DFT results

With HSEsol, we obtain for chalcopyrite copper gallium sulfide a cell parameter a of 5.297 angstrom and a lattice constant c of 10.439 angstrom. In the lab, it shows a = 5.36 Å (298 K).